Simulation summary

Task: estimate the DFT (r2SCAN) result for Ca3Mg7Rh4 [No. 12].
Answer: reflectance (450 nm) 58 %, reflectance (550 nm) 61 %, reflectance (633 nm) 64 % and reflectance (650 nm) 64 %

Q: What does DFT (r2SCAN) give for ScMgPd [P-62m]?
A: The reflectance (450 nm) is 46 %, the reflectance (550 nm) is 57 %, the reflectance (633 nm) is 66 % and the reflectance (650 nm) is 68 %.

Q: What does DFT (r2SCAN) give for Pd7AgSe2 [No. 139]?
A: The reflectance (450 nm) is 56 %, the reflectance (550 nm) is 59 %, the reflectance (633 nm) is 58 % and the reflectance (650 nm) is 57 %.

Q: What does DFT (r2SCAN) give for Sc3ZrNi4 [No. 166]?
A: The reflectance (450 nm) is 40 %, the reflectance (550 nm) is 38 %, the reflectance (633 nm) is 36 % and the reflectance (650 nm) is 38 %.

Task: estimate the DFT (r2SCAN) result for Y3RhAg2 [No. 65].
Answer: reflectance (450 nm) 37 %, reflectance (550 nm) 39 %, reflectance (633 nm) 52 % and reflectance (650 nm) 54 %

Q: What does r2SCAN+rVV10 give for RbLuCuSe3 [No. 63]?
A: The reflectance (450 nm) is 15 %, the reflectance (550 nm) is 12 %, the reflectance (633 nm) is 12 % and the reflectance (650 nm) is 11 %.

Q: What does DFT (r2SCAN) give for ordered CaMg1.5Zn0.5 [No. 194]?
A: The reflectance (450 nm) is 72 %, the reflectance (550 nm) is 75 %, the reflectance (633 nm) is 79 % and the reflectance (650 nm) is 79 %.

Task: estimate the DFT (r2SCAN) result for CaRhPtSi2 [I-4m2].
Answer: reflectance (450 nm) 39 %, reflectance (550 nm) 49 %, reflectance (633 nm) 59 % and reflectance (650 nm) 60 %

Q: What does DFT (r2SCAN) give for Y2PtB10 [No. 55]?
A: The reflectance (450 nm) is 37 %, the reflectance (550 nm) is 39 %, the reflectance (633 nm) is 37 % and the reflectance (650 nm) is 36 %.

Task: estimate the DFT (r2SCAN) result for Ca2Au3Si [No. 8].
Answer: reflectance (450 nm) 55 %, reflectance (550 nm) 55 %, reflectance (633 nm) 55 % and reflectance (650 nm) 55 %

Q: What does DFT (r2SCAN) give for LaAg4Zn [No. 216]?
A: The reflectance (450 nm) is 56 %, the reflectance (550 nm) is 64 %, the reflectance (633 nm) is 69 % and the reflectance (650 nm) is 68 %.

Q: What does r2SCAN+rVV10 give for Bi3Te2Se [P-3m1]?
A: The reflectance (450 nm) is 70 %, the reflectance (550 nm) is 63 %, the reflectance (633 nm) is 61 % and the reflectance (650 nm) is 60 %.

Q: What does DFT (r2SCAN) give for LaPd2Si [No. 62]?
A: The reflectance (450 nm) is 44 %, the reflectance (550 nm) is 50 %, the reflectance (633 nm) is 53 % and the reflectance (650 nm) is 54 %.

Q: What does DFT (r2SCAN) give for Ca2Pd3Ge2 [No. 12]?
A: The reflectance (450 nm) is 42 %, the reflectance (550 nm) is 47 %, the reflectance (633 nm) is 54 % and the reflectance (650 nm) is 55 %.

Q: What does DFT (r2SCAN) give for NbFe2Ir [No. 123]?
A: The reflectance (450 nm) is 58 %, the reflectance (550 nm) is 61 %, the reflectance (633 nm) is 61 % and the reflectance (650 nm) is 61 %.

Task: estimate the DFT (r2SCAN) result for Pd4CuAg4 [No. 139].
Answer: reflectance (450 nm) 51 %, reflectance (550 nm) 57 %, reflectance (633 nm) 60 % and reflectance (650 nm) 61 %